[r2SCAN molecular dynamics] 4H-SiC(0001):H, one H per outermost Si atom, recoil ejection of C from the surface, kick 50° from the outward normal at a random open azimuth to the C atom, which has 4 C-Si bonds to the surface and lies 2.10 Å below the highest atom, 0.98 nm² cell at 0 K, one trajectory after a recoil of 21.06 eV: force on C at 4.67 fs (positive back toward the surface) = 5.93 eV/Å, force on C at 10.02 fs (positive back toward the surface) = 0.75 eV/Å, force on C at 16.2 fs (positive back toward the surface) = 1.49 eV/Å, force on C at 22.5 fs (positive back toward the surface) = 2.15 eV/Å, force on C at 28.93 fs (positive back toward the surface) = 1.52 eV/Å, force on C at 37.51 fs (positive back toward the surface) = 1.73 eV/Å